Calculations on alpha-MgH2 (P42/mnm) with diffusion Monte Carlo on cohesion (with LDA's fixed nodes, against r2SCAN) yield a DMC correction to the cohesive energy of -0.02 eV atom⁻¹. Calculations on (ClOF3)(ClF3) (P2_12_12_1) with diffusion Monte Carlo on cohesion (with LDA's fixed nodes, against r2SCAN+rVV10) yield a DMC correction to the cohesive energy of -0.32 eV atom⁻¹. With diffusion Monte Carlo on cohesion (with LDA's fixed nodes, against r2SCAN), we obtain for BeB12N2 (R-3m) a DMC correction to the cohesive energy of -0.15 eV atom⁻¹. With diffusion Monte Carlo on cohesion (with LDA's fixed nodes, against r2SCAN+rVV10), we obtain for Sc3ZrO5N (I212121) a DMC correction to the cohesive energy of -0.15 eV atom⁻¹. Calculations on CaAl2SiC3 (Pnma) with diffusion Monte Carlo on cohesion (with LDA's fixed nodes, against r2SCAN) yield a DMC correction to the cohesive energy of -0.10 eV atom⁻¹. With diffusion Monte Carlo on cohesion (with LDA's fixed nodes, against r2SCAN), we obtain for Cs3SI (P4/nmm) a DMC correction to the cohesive energy of 0.11 eV atom⁻¹. With diffusion Monte Carlo on cohesion (with LDA's fixed nodes, against r2SCAN+rVV10), we obtain for PBr5 (P4/nmm) a DMC correction to the cohesive energy of -0.15 eV atom⁻¹. Calculations on Sr3C3I2 (Cmcm) with diffusion Monte Carlo on cohesion (with LDA's fixed nodes, against r2SCAN+rVV10) yield a DMC correction to the cohesive energy of -0.14 eV atom⁻¹. With diffusion Monte Carlo on cohesion (with LDA's fixed nodes, against r2SCAN), we obtain for MgBeSiC2 (P3m1) a DMC correction to the cohesive energy of -0.13 eV atom⁻¹. With diffusion Monte Carlo on cohesion (with LDA's fixed nodes, against r2SCAN+rVV10), we obtain for orthorhombic SiP (Cmc21) a DMC correction to the cohesive energy of -0.18 eV atom⁻¹. With diffusion Monte Carlo on cohesion (with LDA's fixed nodes, against r2SCAN), we obtain for Cs9(CN)2I7 (P2/m) a DMC correction to the cohesive energy of 0.09 eV atom⁻¹. Calculations on ScSiTe3 (R-3) with diffusion Monte Carlo on cohesion (with LDA's fixed nodes, against r2SCAN+rVV10) yield a DMC correction to the cohesive energy of -0.19 eV atom⁻¹. With diffusion Monte Carlo on cohesion (with LDA's fixed nodes, against r2SCAN+rVV10), we obtain for Sc2Zr4O8Se2S (P3m1) a DMC correction to the cohesive energy of -0.08 eV atom⁻¹. With diffusion Monte Carlo on cohesion (with LDA's fixed nodes, against r2SCAN+rVV10), we obtain for AlOI (Pca2_1) a DMC correction to the cohesive energy of -0.07 eV atom⁻¹. With diffusion Monte Carlo on cohesion (with LDA's fixed nodes, against r2SCAN), we obtain for P2ON2F2 (Fdd2) a DMC correction to the cohesive energy of 0.00 eV atom⁻¹. Calculations on beta-Si3N4 (P6_3/m) with diffusion Monte Carlo on cohesion (with LDA's fixed nodes, against r2SCAN) yield a DMC correction to the cohesive energy of 0.09 eV atom⁻¹. Calculations on Sc2S3 (R-3c) with diffusion Monte Carlo on cohesion (with LDA's fixed nodes, against r2SCAN) yield a DMC correction to the cohesive energy of -0.18 eV atom⁻¹. With diffusion Monte Carlo on cohesion (with LDA's fixed nodes, against r2SCAN), we obtain for Ba3SiSe5 (P63mc) a DMC correction to the cohesive energy of 0.04 eV atom⁻¹. With diffusion Monte Carlo on cohesion (with LDA's fixed nodes, against r2SCAN+rVV10), we obtain for BaMgTe2 (Pnma) a DMC correction to the cohesive energy of -0.18 eV atom⁻¹. With diffusion Monte Carlo on cohesion (with LDA's fixed nodes, against r2SCAN+rVV10), we obtain for TeF4 (P2_12_12_1) a DMC correction to the cohesive energy of -0.27 eV atom⁻¹. Calculations on MgSiO3 ilmenite with diffusion Monte Carlo on cohesion (with LDA's fixed nodes, against r2SCAN) yield a DMC correction to the cohesive energy of -0.01 eV atom⁻¹. With diffusion Monte Carlo on cohesion (with LDA's fixed nodes, against r2SCAN+rVV10), we obtain for B6Sb (R-3m) a DMC correction to the cohesive energy of -0.23 eV atom⁻¹. With diffusion Monte Carlo on cohesion (with LDA's fixed nodes, against r2SCAN+rVV10), we obtain for Be4As2S (P3m1) a DMC correction to the cohesive energy of -0.38 eV atom⁻¹. With diffusion Monte Carlo on cohesion (with LDA's fixed nodes, against r2SCAN), we obtain for ordered Cs2Te0.25Se0.75 (Pm) a DMC correction to the cohesive energy of 0.16 eV atom⁻¹. Calculations on rhombohedral BS with diffusion Monte Carlo on cohesion (with LDA's fixed nodes, against r2SCAN+rVV10) yield a DMC correction to the cohesive energy of -0.18 eV atom⁻¹. With diffusion Monte Carlo on cohesion (with LDA's fixed nodes, against r2SCAN), we obtain for Be7C2N2 (P-4m2) a DMC correction to the cohesive energy of -0.25 eV atom⁻¹. Calculations on Be6SiC4 (P-4m2) with diffusion Monte Carlo on cohesion (with LDA's fixed nodes, against r2SCAN) yield a DMC correction to the cohesive energy of -0.24 eV atom⁻¹. Calculations on Y2ScZrO5N (P31m) with diffusion Monte Carlo on cohesion (with LDA's fixed nodes, against r2SCAN) yield a DMC correction to the cohesive energy of 0.07 eV atom⁻¹. Calculations on KP3I4 (P2_1/c) with diffusion Monte Carlo on cohesion (with LDA's fixed nodes, against r2SCAN+rVV10) yield a DMC correction to the cohesive energy of -0.17 eV atom⁻¹. With diffusion Monte Carlo on cohesion (with LDA's fixed nodes, against r2SCAN), we obtain for orthorhombic BeSiN2 (Pna2_1) a DMC correction to the cohesive energy of -0.01 eV atom⁻¹. Calculations on Al3BC3 (P63/mmc) with diffusion Monte Carlo on cohesion (with LDA's fixed nodes, against r2SCAN) yield a DMC correction to the cohesive energy of -0.03 eV atom⁻¹. With diffusion Monte Carlo on cohesion (with LDA's fixed nodes, against r2SCAN), we obtain for Y2(CN2)3 (R-3c) a DMC correction to the cohesive energy of 0.01 eV atom⁻¹.